DFT results

[TASK] CdHgMg4S2Te3Se [Cm], superlattice with 2/2 periodicity: electron effective mass = 0.24 mₑ
[HSE06] RbKAuP [Ama2]: electron effective mass = 0.36 mₑ
[HSE06] cubic perovskite YAlO3 [Pm-3m]: electron effective mass = 0.45 mₑ
[r²SCAN] Ba2ZrTiO6 [P4/mmm], superlattice with 1/1 periodicity (remark: doubtful): electron effective mass = 0.75 mₑ
[HLE16] Mg2ZnCdSSe3 [Cm], 1 + 1 superlattice: electron effective mass = 0.24 mₑ
[r²SCAN] Ge2HfZrO6 [Pc], superlattice with 2/2 periodicity (remark: doubtful): electron effective mass = 0.80 mₑ
[MGGAC] cubic BAs [F-43m]: electron effective mass = 0.29 mₑ
[MVS] Ga4PN2Sb [I-4]: electron effective mass = 0.15 mₑ
[BLYP] Re2AlGaSi2 [P21/m], superlattice with 2/2 periodicity (remark: doubtful): electron effective mass = 0.65 mₑ
[mBJ] BeMgCdSSe2 [Pmm2], 1 + 1 superlattice: electron effective mass = 0.28 mₑ
[GGA-PBEsol] YLuNb2O8 [P-1], superlattice with 2/2 periodicity (remark: doubtful): electron effective mass = 1.47 mₑ
[GGA-PBEsol] Ga2AlInPAs3 [Pmm2], superlattice with 2/2 periodicity: electron effective mass = 0.05 mₑ